Calculated properties

crystal	symmetry	method	valence-band hole effective mass at an angle of 3° to the reciprocal axis c* [m_0]	hole effective mass along b [m_0]	effective mass of holes at 3° to the a-axis [m_0]
monoclinic Li<sub>4</sub>PtSiO<sub>6</sub>	C2, No. 5	r²SCAN	3.2	3.8	8.4